First-principles data

Formula	System	Functional	Remark	Result
an SnS-type monolayer of SnS	at +1% biaxial strain, uniform polarization reversal at fixed lattice, at the transition state	r2SCAN+rVV10	not checked against measurements	shortest Sn-S distance (Sn with 5 neighbors) 2.54 Å; longest Sn-S distance (Sn with 5 neighbors) 3.28 Å
gaseous SnS2⁺	doublet, cation of: tin disulfide	ωB97X-D3(BJ)	-	shortest Sn-S distance (center to ligand) 2.125 Å; longest Sn-S distance (center to ligand) 2.269 Å; S-Sn-S angle 180 degrees